At the GGA-PBEsol level, the band of the antisymmetric Hf-Cl stretch of Cl bonded to Hf (2 modes per cell) at the reacting site after the step Si-H* + HfCl4 → Si-HfCl3* + HCl on Si(111) with 100% of its topmost atoms present as Si–H (one H each) (1.2 nm² surface cell) (remark: the product may have lower forms) shows a harmonic wavenumber (intensity-weighted mean) of 396 cm-1. According to rev-vdW-DF2, the band of the antisymmetric deformation of CH3 bonded to N (mixed with the antisymmetric deformation of CH3 bonded to Si; 4 modes per cell) at the reacting site after the step SiMe3(NMe2) → SiMe3* + NMe2* on clean α-Al2O3(0001) surface (1.4 nm² surface cell) (remark: such values missed their lab check in r2SCAN+rVV10; the product may have lower forms) has a harmonic wavenumber (intensity-weighted mean) of 1433 cm-1. At the RPBE at r2SCAN's lattice level, an interstitial H atom paired with an O monovacancy in hafnium zirconate (space group Pc) (polar orthorhombic phase, Hf and Zr in alternate (001) planes, charge +1, at a 3-fold site of O, C1 symmetry, local vibrational mode: the 2nd highest of 3) (remark: the H fills the vacancy; the structure may be metastable in r2SCAN) shows a harmonic wavenumber of 966 cm-1. At the rev-vdW-DF2 level, the band of the N-H stretch of NH bonded to two Si (3 modes per cell) on amorphous Si3N4 with 4.3 F and 4.3 NH per nm² (1.2 nm² surface cell) (remark: such values missed their lab check in r2SCAN+rVV10; one small patch, and a learned potential made the glass) shows a harmonic wavenumber (intensity-weighted mean) of 3441 cm-1.